Calculated properties

PBEsol predicts that Ba3SrS4 [Pm-3m] (remark: doubtful: it includes the strain energy of another functional's geometry) has a formation energy referenced to the Fm-3m phases of SrS and BaS of 23.39 meV atom⁻¹.